First-principles data

1. tetragonal Hf5Ni4TiZn2 [I4/mmm]: r2SCAN meta-GGA (remark: doubtful: the cell and its end members may not have kept one structure) energy of mixing from Ti3Ni2Zn and Hf3Ni2Zn in the P4/mmm structure 13.83 meV/atom
2. tetragonal Hf3Ni4Ti3Zn2 [I4/mmm]: PET-OMat-S (machine-learned potential) (remark: doubtful: the cell and its end members may not have kept one structure) energy of mixing from Ti3Ni2Zn and Hf3Ni2Zn in the P4/mmm structure 8.842 meV/atom